rev-vdW-DF2 run on Si2H6 on Br/Mo(110) at an Br precoverage of 3.6 atoms/nm², A = 1.12 nm² (remark: an adsorbate has partly split; it may split as it lands) finished: Si-Si bond length within the adsorbate = 2.93 Å
rev-vdW-DF2 run on Si-terminated HfSi(210) slab with Si2H6 adsorbed (bulk axes b < c < a) (remark: an adsorbate has partly split) finished: Si-Si bond length within the adsorbate = 2.73 Å